- Sc8Fe2Pd (space group C2/m): r2SCAN E_form -0.07 eV/atom
- WRhZn (space group P4/nmm, tetragonal): r2SCAN E_form -0.22 eV/atom
- Hf₂Fe₅GaB₂ (space group Pbam, orthorhombic): r2SCAN E_form -0.29 eV/atom
- C₁₃H₁₀F₂N₂O₃ (space group P1̄, triclinic): r2SCAN+rVV10 E_form -0.37 eV/atom
- Sr₂PdSi₂ (space group C2/m, monoclinic): r2SCAN E_form -0.64 eV/atom
- VBr₃F₆ (space group P1̄, triclinic): r2SCAN+rVV10 E_form -1.91 eV/atom
- Y₂Bi₄S₉ (space group P3̄c1, trigonal): r2SCAN+rVV10 E_form -1.06 eV/atom
- CoPtZn₂ (space group P4/mmm, tetragonal): r2SCAN E_form -0.31 eV/atom
- Nb2NiTe5 (space group Cmcm): r2SCAN+rVV10 E_form -0.47 eV/atom
- CaYCuAs₂ (space group P6₃mc, hexagonal): r2SCAN E_form -1.27 eV/atom
- W₆Mn₇ (space group R3̄m, rhombohedral): r2SCAN E_form 0.10 eV/atom
- Mg₃In₂Ga₂ (space group C2/m, monoclinic): r2SCAN E_form -0.05 eV/atom
- CsCu₂F₅ (space group P2₁/c, monoclinic): r2SCAN E_form -2.17 eV/atom
- KGdSiTe4 (space group P21): r2SCAN+rVV10 E_form -0.96 eV/atom
- Zr₆GaSn (space group Pm3̄, cubic): r2SCAN E_form -0.35 eV/atom
- Cs₂ZrI₄Cl₂ (space group C2/m, monoclinic): r2SCAN+rVV10 E_form -1.75 eV/atom
- TiRh₆Zn₅ (space group Cmmm, orthorhombic): r2SCAN E_form -0.60 eV/atom
- SrCuNb₂O₆F (space group I4̄m2, tetragonal): r2SCAN E_form -2.79 eV/atom
- Mn3GeS7 (space group P1): r2SCAN+rVV10 E_form -0.64 eV/atom
- Gd2AgHg (space group Fm-3m): r2SCAN E_form -0.39 eV/atom
- Rb2Mn3Se4 (space group Ibam): r2SCAN+rVV10 E_form -1.20 eV/atom
- Ba₆Ag₃Zn (space group P2₁/m, monoclinic): r2SCAN E_form -0.15 eV/atom
- Rh₇Pt₄Ga (space group P1̄, triclinic): r2SCAN E_form -0.14 eV/atom
- RbHgPuS3 (space group Cmcm): r2SCAN+rVV10 E_form -1.38 eV/atom
- Ba2Cu7(AsO4)6 (space group P-1): r2SCAN+U E_form -1.51 eV/atom
- TlPdInF₆ (space group C2, monoclinic): r2SCAN E_form -2.08 eV/atom
- La6Mg23 (space group Fm-3m): r2SCAN E_form -0.11 eV/atom
- Y2RhSb (space group P21/m): r2SCAN E_form -1.07 eV/atom
- Na₃ErBr₆ (space group C2, monoclinic): r2SCAN+rVV10 E_form -1.93 eV/atom
- Ba₈Pd₄Sc₃O₁₈ (space group Pm3̄m, cubic): r2SCAN E_form -2.52 eV/atom
- ZnPuCl₆ (space group P3̄1m, trigonal): r2SCAN+rVV10 E_form -1.80 eV/atom
- C24H30CdN4O10S2 (space group C2): r2SCAN+rVV10 E_form -0.37 eV/atom